crystal & symmetry & method & bulk modulus B [GPa] & experiment \\
\hline
HfNb₂CN₂ & I4mm, #107 & MACE-MPA-0 (machine-learned potential) & 297 & - \\
ordered Ni₂Ge₀.₅Sn₀.₅ & P6̄m2, #187 & SevenNet-l3i5 (machine-learned potential) & 158 & - \\
cuprite (cuprous oxide) & - & r2SCAN & 126 & bulk modulus = 111.96 GPa (298 K, adiabatic) \\
W3Mn & Pm-3n & MACE-MPA-0 (machine-learned potential) & 125 & - \\
TaV₇N₈ & Fmm2, #42 & PET-OMat-S (machine-learned potential) & 348 & - \\
SrCaAsCl & Pmmm, #47 & PBEsol & 39 & - \\
Li₄PbSe₂I₂ & P4/mmm, #123 & PBE & 23 & - \\
YIn₂N₃ & P3̄m1, #164 & PBE & 156 & - \\